First-principles data

When Na3BP2 (space group P21/c) is calculated with DFT-r2SCAN, the net magnetic moment μ is 0.00 μ_B/atom.
When La₅LuIn₂ (space group No. 47) is calculated with DFT-r2SCAN, the net magnetic moment μ is 0.00 μ_B/atom.
We ran DFT-r2SCAN on MgZrIr₂ (space group No. 123) and found that its net magnetic moment μ is 0.00 μ_B/atom.
We ran DFT-r2SCAN on KNb3O7 (space group Pmmm) and found that its net magnetic moment μ is 0.00 μ_B/atom.
When Cs₂PtSb₂ (space group No. 63) is calculated with r2SCAN+rVV10, the net magnetic moment μ is 0.00 μ_B/atom.
We ran r2SCAN+rVV10 on ThAlH2 (space group Cmcm) and found that its net magnetic moment μ is 0.00 μ_B/atom.
We ran DFT-r2SCAN on Ba₃Pt₂ (space group No. 127) and found that its net magnetic moment μ is 0.00 μ_B/atom.
We ran r2SCAN+rVV10 on K₃Tl₃As₂ (space group No. 189) and found that its net magnetic moment μ is 0.00 μ_B/atom.
We ran DFT-r2SCAN on LuBe₁₃ (space group No. 226) and found that its net magnetic moment μ is 0.00 μ_B/atom.
When HfHgBi (space group No. 129) is calculated with DFT-r2SCAN, the net magnetic moment μ is 0.00 μ_B/atom.
We ran DFT-r2SCAN on Ta₃NbC₄ (space group No. 166) and found that its net magnetic moment μ is 0.00 μ_B/atom.
When Zr₈Ti₂Sb₇ (space group No. 58) is calculated with DFT-r2SCAN, the net magnetic moment μ is 0.00 μ_B/atom.
When LuPt₂CdSb₂ (space group No. 115) is calculated with DFT-r2SCAN, the net magnetic moment μ is 0.00 μ_B/atom.
We ran DFT-r2SCAN on LiCaAuSb (space group No. 216) and found that its net magnetic moment μ is 0.00 μ_B/atom.
We ran r2SCAN+rVV10 on Tl₂ThSnTe₄ (space group No. 12) and found that its net magnetic moment μ is 0.00 μ_B/atom.
We ran r2SCAN+rVV10 on CsInO₂ (space group No. 166) and found that its net magnetic moment μ is 0.00 μ_B/atom.